First-principles data

Q: What does MACE-MPA-0 (machine-learned potential) give for the neutral v(Mg) defect in tetragonal Mg4BaGe3 (#123) (32-atom cell, chemical potentials of the pure elements)?
A: The formation enthalpy is 1.07 eV.

Q: What does DFT-PBEsol give for the neutral v(Ga) defect (site 2 of 3) in orthorhombic Ga3Ca5 (#69) (gallium-rich, 32 atoms/cell)?
A: The formation enthalpy is 1.21 eV.

Q: What does DFT-HSE06 give for the neutral v(Al) defect (site 3 of 5) in tetragonal Al7AgCa2 (#99) (40-atom cell, chemical potentials of the pure elements) (remark: doubtful: it includes the strain energy of another functional's geometry)?
A: The formation enthalpy is 1.08 eV.

Task: estimate the DFT-HSE06 result for the neutral v(Ta) defect (site 1 of 3) in monoclinic Ta3HfN6 (#11) (40-atom cell, chemical potentials of the pure elements) (remark: doubtful: it includes the strain energy of another functional's geometry).
Answer: formation enthalpy 6.76 eV

Q: What does DFT (LDA) give for a neutral I vacancy (site 1 of 2) in NaIn2BiI6 (R3) (30-atom cell, from the pure elements) (remark: doubtful: it includes the strain energy of another functional's geometry)?
A: The formation enthalpy is 2.81 eV.

Task: estimate the DFT-r2SCAN result for the neutral Ga(Sc) defect in tetragonal Ga2CuSc2 (#127) (30-atom cell, chemical potentials of the pure elements).
Answer: formation enthalpy 1.67 eV

Q: What does r²SCAN+rVV10 give for the neutral Si(Ti) defect in tetragonal TiFe4Si3 (#123) (32-atom cell, chemical potentials of the pure elements)?
A: The formation enthalpy is 1.18 eV.

Task: estimate the DFT-HSE06 result for the neutral Cu(Au) defect (next to 4 Au and 8 Cu) in orthorhombic Cu5Au3 (#65) (copper-rich, 32 atoms/cell) (remark: doubtful: it includes the strain energy of another functional's geometry).
Answer: formation enthalpy -0.20 eV

Q: What does DFT-HSE06 give for the neutral v(In) defect (4-fold site) in orthorhombic ordered In1.5Ga1.5S4 (#44) (28-atom cell, chemical potentials of the pure elements) (remark: doubtful: it includes the strain energy of another functional's geometry)?
A: The formation enthalpy is -1.09 eV.

Q: What does r²SCAN+SOC give for the neutral v(Te) defect in trigonal AgPt2Te3 (#164) (36-atom cell, chemical potentials of the pure elements) (remark: doubtful: it includes the strain energy of another functional's geometry)?
A: The formation enthalpy is 2.58 eV.

Q: What does vdW-DF-cx give for the neutral v(Co) defect in tetragonal CoLaMg2Ba (#123) (30-atom cell, chemical potentials of the pure elements) (remark: doubtful: it includes the strain energy of another functional's geometry)?
A: The formation enthalpy is -0.04 eV.

Task: estimate the DFT-PBEsol result for the neutral v(Sn) defect in orthorhombic SnGa3La4 (#25) (32-atom cell, chemical potentials of the pure elements).
Answer: formation enthalpy 2.84 eV

Task: estimate the DFT-PBEsol result for the neutral v(Ni) defect (site 3 of 4) in monoclinic SnNi8Mg3 (#8) (36-atom cell, chemical potentials of the pure elements).
Answer: formation enthalpy 1.30 eV

Q: What does PET-MAD-S 1.6+D3(BJ) (machine-learned potential) give for the neutral v(Mg) defect in tetragonal ordered MgS0.5Te0.5 (#122) (32-atom cell, chemical potentials of the pure elements)?
A: The formation enthalpy is 4.27 eV.

Task: estimate the DFT-PBEsol result for the neutral N(i) defect in trigonal U2N2S (#164) (30-atom cell, chemical potentials of the pure elements).
Answer: formation enthalpy 0.23 eV

Q: What does MACE-MPA-0 (machine-learned potential) give for the neutral In(As) defect in tetragonal GaIn2AsSb2 (#115) (24-atom cell, chemical potentials of the pure elements)?
A: The formation enthalpy is 1.16 eV.

Q: What does DFT-HSE06 give for the neutral v(At) defect in a sheet of CdAt2 (astatine-rich, 36 atoms/cell) (remark: doubtful: it includes the strain energy of another functional's geometry)?
A: The formation enthalpy is 2.76 eV.

Q: What does DFT-r2SCAN give for the neutral v(O) defect (next to 1 Ga, 1 Sb and 1 Ta) in orthorhombic TaGa2SbO8 (#65) (24-atom cell, chemical potentials of the pure elements)?
A: The formation enthalpy is 3.82 eV.

Q: What does DFT-PBEsol give for the neutral v(Yb) defect in MnYb2S4 thiospinel (28-atom cell, chemical potentials of the pure elements) (remark: doubtful)?
A: The formation enthalpy is 6.14 eV.

Q: What does r²SCAN+rVV10 give for the neutral v(O) defect (3-fold site) in hexagonal SiBi3O7 (#173) (44-atom cell, chemical potentials of the pure elements)?
A: The formation enthalpy is -0.17 eV.

Q: What does DFT (LDA) give for the neutral In(i) defect in monoclinic Al4GaIn3N8 (#6) (32-atom cell, chemical potentials of the pure elements) (remark: doubtful: it includes the strain energy of another functional's geometry)?
A: The formation enthalpy is 7.28 eV.

Q: What does DFT-PBEsol give for the neutral v(Cu) defect in cubic Cu4PtMg (#216) (24-atom cell, chemical potentials of the pure elements)?
A: The formation enthalpy is 0.87 eV.

Q: What does DFT-r2SCAN give for the neutral Va(O) defect (site 2 of 2) in orthorhombic VCa2O3 (#71) (36-atom cell, chemical potentials of the pure elements)?
A: The formation enthalpy is 6.58 eV.

Task: estimate the rVV10 result for a neutral O interstitial in HfTi3VN5 (Cm) (30-atom cell, from the pure elements) (remark: doubtful: it includes the strain energy of another functional's geometry).
Answer: formation enthalpy 1.44 eV

Task: estimate the PET-OMat-S (machine-learned potential) result for a neutral N vacancy (site 4 of 5) in InAl5N5P (Cm) (36-atom cell, from the pure elements).
Answer: formation enthalpy 2.20 eV

Q: What does DFT-r2SCAN give for the neutral v(Ge) defect (site 3 of 5) in trigonal SnGe5 (#164) (tin-rich, 36 atoms/cell) (remark: doubtful)?
A: The formation enthalpy is 2.32 eV.

Q: What does DFT-r2SCAN give for the neutral Ta(Nb) defect (site 1 of 5) in monoclinic Nb7TaAsP7 (#3) (32-atom cell, chemical potentials of the pure elements)?
A: The formation enthalpy is 0.17 eV.

Q: What does BEEF-vdW give for the neutral Zn(Au) defect (site 2 of 6) in triclinic Zn2Au10Sr (#2) (26-atom cell, chemical potentials of the pure elements) (remark: doubtful: it includes the strain energy of another functional's geometry)?
A: The formation enthalpy is -0.65 eV.

Q: What does DFT-PBEsol give for the neutral In(i) defect in rhombohedral InK2CsCl6 (#146) (40-atom cell, chemical potentials of the pure elements)?
A: The formation enthalpy is 1.09 eV.

Task: estimate the optB88-vdW result for the neutral v(Al) defect in hexagonal ordered Ga0.75Al0.25Se (#186) (48-atom cell, chemical potentials of the pure elements) (remark: doubtful: it includes the strain energy of another functional's geometry).
Answer: formation enthalpy 3.19 eV

Q: What does PET-OMat-S (machine-learned potential) give for the neutral v(La) defect (14-fold site) in tetragonal ZnAg2La5 (#140) (32-atom cell, chemical potentials of the pure elements)?
A: The formation enthalpy is 0.91 eV.

Task: estimate the r²SCAN+rVV10+SOC result for the neutral Ta(Nb) defect in tetragonal NbTa2Sb (#131) (32-atom cell, chemical potentials of the pure elements).
Answer: formation enthalpy 0.25 eV